Calculated properties

- non-crystalline SiO2 with 4.1 OH groups per square nanometre and Ru(CO)3(tmm·H) grafted onto O by reaction of Ru(tmm)(CO)3 with a surface O-H group, reaction Ru(CO)3(tmm·H)* + H2 → RuH(CO)3* + tmm·H2, 1.45 nm² supercell, gas pressure 10 Pa: transition-state theory on r2SCAN+rVV10 (remark: not checked against measurements; one patch of a glass that a learned potential made; the slab has a lower form) log10 k in s⁻¹ for the product desorption step at 250 °C 11.8, log10 of the reaction probability at 250 °C -12.6